compound & symmetry & system & functional & remark & result \\
\hline
CaIn$_7$Ir$_2$ & I4/mmm & - & MACE-MPA-0 (machine-learned potential) & - & average volume per atom 23.6 Å3/atom \\
As$_2$HfNi(1 0 0) & P4/nmm & film thickness 7.6 Å & LDA & - & work function φ 4.71 eV \\
Sr2Pb4TeSe5 & C2 & - & PBEsol & - & m$_h$* (harmonic average over directions) 0.209 m0; mixing enthalpy with respect to Immm SrPb$_2$Te$_3$ and Immm SrPb$_2$Se$_3$ 8.798 meV atom⁻¹ \\
Ge$_3$Ti$_5$ & P6$_3$/mcm & substitutional cobalt on the germanium site, sublattice concentration 1/12 & HSE06 & - & DOS within ~0.4 eV of E$_F$ 0.477 states/eV per atom \\
BaAu₂GeTe₄(010) & I222 & 7.9 Å film & HSE06 & - & ionization potential 6.03 eV \\
ClH$_2$NdO$_2$ & P2$_1$/m & neutral oxygen vacancy (site 1 of 2), 24-atom cell, μ$_i$ = μ$_i$(pure element) & PBEsol & - & formation enthalpy 4.21 eV \\
CaLa2In9 & P4/mmm & neutral La vacancy, 24-atom cell, from the pure elements & r²SCAN & doubtful & formation enthalpy 3.05 eV \\
GeSnTe$_3$ & P$\bar{3}$1m & - & HISS & - & DOS within ~0.2 eV of E$_F$ 0.309 states/eV per atom \\
MgZr3N & Pm-3m & As substituting for N, 1 in 8 & PBEsol & - & substitution energy 4.37 eV \\
AgMo$_9$Pt$_2$ & P2/m & neutral antisite silver on the platinum sublattice, 24 atoms per supercell & r²SCAN & - & DOS within ~0.4 eV of E$_F$ 0.708 states/eV per atom \\
CsCuK$_4$O$_2$Se & P4/mmm & substitutional cadmium on the copper site, sublattice concentration 1/4 & r²SCAN+D4 & - & total spin magnetic moment of the cell 1 μ_B; max. atomic spin moment m$_s$ 0.095 μ_B \\
Se$_4$SnY$_5$ & I4/m & substitutional iodine on the selenium site, sublattice concentration 1/12 & PBEsol & - & substitution energy 1.92 eV \\
CaNi4O8 & R-3m & As substituting for Ni (site 1 of 2), 1 in 8 & HSE06 & - & calculated max. energy gap near E$_F$ 1.756 eV; calculated occupied-unoccupied gap 1.756 eV; total spin magnetic moment of the cell 5 μ_B; max. atomic spin moment m$_s$ 1.701 μ_B \\
Cu$_2$Mg$_4$Y(10$\bar{1}$1) & R$\bar{3}$m & film thickness 4.1 Å & LDA & doubtful: it includes the strain energy of another functional's geometry & γ$_{surf}$ 1.08 J/m2 \\
Ag$_2$Ca$_4$GaIn & R$\bar{3}$m & substitutional zinc on the gallium site, sublattice concentration 1/4 & optB88-vdW & - & DOS within ~0.4 eV of E$_F$ 0.650 states/eV per atom \\
Au$_2$La$_2$Ni & C2/m & - & WC & doubtful: it includes the strain energy of another functional's geometry & heat of formation -0.60 eV/atom \\
AlSi$_2$Zr$_2$(1 0 0) & Immm & film thickness 3.9 Å & BEEF-vdW & doubtful: it includes the strain energy of another functional's geometry & γ$_{surf}$ 1.83 J/m2 \\
Al$_2$RhZr$_6$ & P$\bar{6}$2m & substitutional silicon on the aluminum site, sublattice concentration 1/6 & PBEsol & - & DOS within ~0.4 eV of E$_F$ 0.986 states/eV per atom \\
ordered ZrS$_{1.5}$Te$_{0.5}$ & C2/m & substitutional antimony on the sulfur site (site 2 of 3), sublattice concentration 1/18 & r²SCAN+D3(BJ) & - & substitution energy 3.05 eV \\
Hf3RuCu2 & P4/mmm & (101) surface, 9.1 Å film & optB88-vdW & doubtful: it includes the strain energy of another functional's geometry & γ$_{surf}$ 2.37 J/m2 \\
SSeZr & Pnma & - & PBEsol & - & average volume per atom 20.9 Å3/atom \\
Co$_2$InNb$_2$(1 0 1) & P4/mbm & film thickness 4.2 Å & r²SCAN & - & DOS within ~0.2 eV of E$_F$ 0.879 states/eV per atom \\
AlB2-type TiB2 & P6/mmm & Ir substituting for Ti, 1 in 8 & PBEsol & - & DOS within ~0.4 eV of E$_F$ 0.237 states/eV per atom \\
Co$_5$Ga$_6$Ni & - & slab model of the (010) surface, ~12 Å thick ({110} of the parent cubic lattice), outermost Co replaced by Ru & HSE06 & - & calculated bandgap energy 0.00 eV \\
Ba$_2$Ga$_5$InSr$_3$ & P$\bar{6}$m2 & substitutional cadmium on the gallium site (3-fold site), sublattice concentration 1/20 & LDA & - & DOS within ~0.4 eV of E$_F$ 0.566 states/eV per atom \\
BaPt$_2$Zn$_2$ & I4/mmm & - & MACE-MPA-0 (machine-learned potential) & - & modulus of rigidity (Hill average) 24.19 GPa; VRH-averaged elastic modulus E 66.03 GPa; elastic stiffness coefficient c$_{11}$ 118.9 GPa; elastic stiffness coefficient c$_{12}$ 47.68 GPa; elastic stiffness coefficient c$_{13}$ 73.44 GPa; elastic stiffness coefficient c$_{33}$ 110.5 GPa \\
LiAgPb2Te2F2 & P-4m2 & - & PBEsol & - & calculated bandgap energy 0.80 eV \\
W2B & I4/mcm & Nb substituting for W, 1 in 16 & optB88-vdW & doubtful: it includes the strain energy of another functional's geometry & substitution energy -0.47 eV \\
1T-vanadium diselenide & P$\bar{3}$m1 & substitutional bromine on the selenium site, sublattice concentration 1/18 & r²SCAN+D3(BJ) & - & DOS within ~0.4 eV of E$_F$ 0.485 states/eV per atom; spin polarization near the Fermi level 74.75 %; total spin magnetic moment of the cell 10.49 μ_B; max. atomic spin moment m$_s$ 1.516 μ_B \\
Co$_2$SiTi(1 1 0) & Fm$\bar{3}$m & film thickness 8.0 Å & r²SCAN & - & DOS within ~0.2 eV of E$_F$ 0.430 states/eV per atom; spin polarization near the Fermi level 9.12 %; max. atomic spin moment m$_s$ 1.103 μ_B \\
CaNi$_5$Sc$_4$(1 0 1) & P4/mmm & film thickness 12.4 Å & r²SCAN+rVV10 & - & DOS within ~0.2 eV of E$_F$ 0.708 states/eV per atom \\
SrTl2S2 & R-3m & - & r²SCAN+rVV10 & - & bulk modulus B 29 GPa \\